Simulation summary

crystal	space group	system	functional	remark	energy per atom referenced to the R3m-ordered phase with 50% unlike pairs [meV per atom]
SrCa3Pt2Pd	R3m	R3m order with 25% unlike pairs	r²SCAN+SOC	doubtful: it includes the strain energy of another functional's geometry	6.571
SrCa3MgIn3	#160	R3m order with 25% unlike pairs	SevenNet-0 (machine-learned potential)	-	2.869